First-principles data

## Ru2Al3 [I4/mmm], P migration by the interstitial mechanism, in the fastest direction, within the (001) plane, under 1 bar of P2, as if the solution stayed dilute and no compound formed
r²SCAN+rVV10 + harmonic transition-state theory on rescaled r²SCAN geometries and vibrations results
remark: not checked against measurements
log10 P (permeability in atoms/m/s, T = 100 °C): -20.6
log10 P (permeability in atoms/m/s, T = 400 °C): -3.8
log10 P (permeability in atoms/m/s, T = 800 °C): 4.1

## moly disilicide (MoSi2) [I4/mmm, No. 139], migration of the H interstitial, tunneling neglected, fastest direction, which lies in the (001) plane, at 1 bar H2, assuming a dilute solution and no compound formation
RPBE + harmonic transition-state theory on rescaled r²SCAN geometries and vibrations results
remark: not checked against measurements
log10 P (permeability in atoms/m/s, T = 100 °C): -3.6
log10 P (permeability in atoms/m/s, T = 400 °C): 6.7
log10 P (permeability in atoms/m/s, T = 800 °C): 11.4

## tantalum diboride (TaB2) [P6/mmm, No. 191], migration of the C interstitial, fast-diffusion direction, which lies in the (001) plane, CH4/H2 atmosphere at 1 bar per gas, dilute-limit model excluding compound formation
PBEsol + harmonic transition-state theory on rescaled r²SCAN geometries and vibrations results
remark: not checked against measurements; the real crystal is probably full of vacancies, unlike this ideal one
log10 P (permeability in atoms/m/s, T = 100 °C): -71.6
log10 P (permeability in atoms/m/s, T = 400 °C): -27.1
log10 P (permeability in atoms/m/s, T = 800 °C): -6.3

## NbAl3 [I4/mmm], He migration by the interstitial mechanism, in the fastest direction, within the (001) plane, under 1 bar of He, as if the solution stayed dilute and no compound formed
r²SCAN+rVV10 + harmonic transition-state theory on rescaled r²SCAN geometries and vibrations results
remark: not checked against measurements; one hop wasn't confirmed by a DFT saddle, so a barrier may be higher
log10 P (permeability in atoms/m/s, T = 100 °C): -48.2
log10 P (permeability in atoms/m/s, T = 400 °C): -19.4
log10 P (permeability in atoms/m/s, T = 800 °C): -6.0

## platinum (Pt) [Fm-3m, No. 225], migration of the P interstitial, at 1 bar P2, assuming a dilute solution and no compound formation
RPBE + harmonic transition-state theory on rescaled r²SCAN geometries and vibrations results
remark: not checked against measurements; run without spin, though r2SCAN would give the crystal moments; the small cell strains the saddle, raising its energy
log10 P (permeability in atoms/m/s, T = 100 °C): 6.4
log10 P (permeability in atoms/m/s, T = 400 °C): 11.4
log10 P (permeability in atoms/m/s, T = 800 °C): 13.8

## molybdenum mononitride (MoN) [Pnma, No. 62], migration of the P interstitial, kick-out configuration with P in place of N at the energy minimum, transport along the fastest axis [001], 1 bar P2 atmosphere, hypothetical dilute solution with no compound forming
r²SCAN + harmonic transition-state theory results
remark: not checked against measurements; the defect's cell may have distorted, which slightly raises its energy; the small cell strains the interstitial, raising its energy; the small cell strains the saddle, raising its energy; one saddle of the network is mostly a move of host atoms, with an assumed prefactor; a lower path may have been missed; reaching this path from the most stable site may cost more
log10 P (permeability in atoms/m/s, T = 100 °C): -76.0
log10 P (permeability in atoms/m/s, T = 400 °C): -34.4
log10 P (permeability in atoms/m/s, T = 800 °C): -15.1

## IrO2 [P42/mnm], P migration by the interstitial mechanism, in the fastest direction, along [001], under 1 bar of P2, as if the solution stayed dilute and no compound formed
r²SCAN+rVV10 + harmonic transition-state theory on rescaled r²SCAN geometries and vibrations results
remark: not checked against measurements; one saddle of the network is mostly a move of host atoms, with an assumed prefactor; reaching this path from the most stable site may cost more
log10 P (permeability in atoms/m/s, T = 100 °C): -22.8
log10 P (permeability in atoms/m/s, T = 400 °C): -5.0
log10 P (permeability in atoms/m/s, T = 800 °C): 3.4

## Ti2CN [I41/amd], O migration by the interstitial mechanism, at rest O takes a site of N and pushes that atom out, in the fastest direction, along [001], under 1 bar each of H2O and H2, as if the solution stayed dilute and no compound formed
PBEsol + harmonic transition-state theory on rescaled r²SCAN geometries and vibrations results
remark: not checked against measurements; the lowest interstitial has a host atom off its site, which may take a high barrier to reach; in the undisturbed crystal it would dissolve less, bind to vacancies much more strongly and perhaps move faster; reaching this path from the most stable site may cost more
log10 P (permeability in atoms/m/s, T = 100 °C): -46.8
log10 P (permeability in atoms/m/s, T = 400 °C): -17.1
log10 P (permeability in atoms/m/s, T = 800 °C): -3.2